First-principles data

At the DFT (r2SCAN) level, an ordered alloy with Si on 1 of 16 Cu sites in Cu (Fm-3m) (neutral Cu15Si cell of symmetry Im-3m) shows a mean lattice constant a (of the host's cell) of 3.577 Å.